compound; symmetry; system; functional; remark; defect formation energy [eV]
orthorhombic HgZn5S3Se3; Pmm2; neutral selenium vacancy (site 1 of 3), 24 atoms per supercell, pure elements as reference; HSE06 hybrid DFT; doubtful: it includes the strain energy of another functional's geometry; 1.90